crystal; system; theory; Ga-O bond distance (bond to the leaving group) [Å]; unsigned wavenumber of the imaginary mode [1/cm]
the third transition state in the aqueous cleavage of the Ga-O bond of Ga(OH)2(H2O)-OZn(OH)(H2O)2 (a cluster model of an oxide of In, Ga, Zn or Sn, such as IGZO or ITO) by oxalic acid; "3 further explicit waters, etchant at 1 mol/L, a path on which the metal first binds the new group; at this point: Ga-O breaks and H transfer"; B3LYP-D4/C-PCM; 2.578; 124